TM run on WTi2TaC4 (R3m) (remark: doubtful: it includes the strain energy of another functional's geometry) finished: energy of formation = -0.66 eV per atom
GGA-PBEsol run on ordered Mg0.25Hg0.25Zn0.5S (R3m) finished: lowest optical phonon at the zone centre (negative if imaginary) = 30.75 cm⁻¹
r2SCAN+rVV10 run on CaLa2SnO (P4/mmm) finished: density of states within about 0.2 eV of the Fermi level = 0.816 states/eV per atom
GGA-PBEsol run on ScZn3InO6 (R3m) finished: lowest optical phonon at the zone centre (negative if imaginary) = 54.89 cm⁻¹, mean electronic relative permittivity = 4.733, long-wavelength refractive index (mean over directions) = 2.176
LDA run on SnPb2O4 (P1), biaxially strained by +4.5% in the (001) plane finished: calculated band gap = 1.63 eV
PET-OMat-S (machine-learned potential) run on ordered Mg0.2Hg0.8S0.2Te0.8 (Imm2) finished: lowest optical phonon at the zone centre (negative if imaginary) = 16.27 cm⁻¹, mean lattice thermal conductivity at 300 K = 0.624 W/(m K), mean lattice thermal conductivity at 300 K with a single isotope of each element = 0.627 W/(m K)
SevenNet-0 (machine-learned potential) run on B4N2AsP (Pm) (remark: doubtful: it relaxed to a cell whose proportions differ from the given one's by over 8%) finished: volume = 8.9 Å³ per atom
optPBE-vdW run on ScZrN2 (P4/mmm), under uniaxial strain of -1.5% in the [110] direction finished: lowest optical phonon at the zone centre (negative if imaginary) = 232.3 cm⁻¹
LDA run on YHBr2 (P6_3/mmc) finished: lowest optical phonon at the zone centre (negative if imaginary) = 12.53 cm⁻¹
MACE-MPA-0 (machine-learned potential) run on MnAlTe (F-43m), on the lattice of MnRhTe finished: lowest optical phonon at the zone centre (negative if imaginary) = 100.1 cm⁻¹
MACE-MPA-0 (machine-learned potential) run on IrCuAl2 (P-6m2) finished: shear modulus (Hill average) = 67.75 GPa, Young's modulus (Hill average) = 175.1 GPa, elastic constant C11 = 217.7 GPa, elastic constant C12 = 82.74 GPa, elastic constant C13 = 106.7 GPa, elastic constant C33 = 246.5 GPa
CHGNet 0.3.0+D3(BJ) (machine-learned potential) run on HfZr4S3Se7 (P3m1), +2% uniaxial strain along [11-20] (remark: without LO-TO splitting) finished: top optical phonon = 286 cm⁻¹
GGA-PBEsol run on Rh2PtSn (P4/mmm) (remark: without LO-TO splitting) finished: top optical phonon = 219 cm⁻¹
r²SCAN run on MgAg2SnSSe3 (Cm) finished: energy of formation = -0.60 eV per atom
GGA-PBEsol run on ordered Cd0.25Hg0.75Te (R3m), at 1 GPa finished: volume = 33.7 Å³ per atom
N12 run on Ir2ZnZr (I4/mmm) finished: density of states within about 0.4 eV of the Fermi level = 0.237 states/eV per atom